| Formula | Space group | Case | Functional | Remark | Result |
|---|---|---|---|---|---|
| Sc₅C | R3̄m, no. 166 | O substitutional on C (O(C)), 1 in 4 | r2SCAN | - | lattice constant a 3.282 Å; lattice constant c 40.73 Å; mean distance from the doped site to its 6 nearest neighbours 2.279 Å; change in volume per atom -2.186 % |
| Th₂N₂S | P3̄m1, no. 164 | As substitutional on S (As(S)), 1 in 6 | r2SCAN+rVV10 | doubtful: the moment doesn't fit the electron count, so bands are partly filled on this k-mesh | net spin moment of the cell 0.728 μB; largest spin moment on one atom 0.231 μB |
| (110)-oriented ZrPbO₄ surface | I4₁md, no. 109 | 9.8 Å film | r2SCAN+rVV10 | doubtful: it includes the strain energy of another functional's geometry | surface energy 1.42 J/m2 |
| CaCuO2 | Cmmm | neutral Cu vacancy (10-fold site), 32-atom cell | r2SCAN | - | density of states within about 0.4 eV of the Fermi level 0.265 states/eV per atom |